First-principles data

PBEsol predicts that Sc2SnGeSb2Te8 [C222] (remark: doubtful: the cell and its end members may not have kept one structure) has an energy relative to the composition-weighted average of ScGeSbTe4 and ScSnSbTe4 in their I-4m2 forms of -2.220 meV per atom.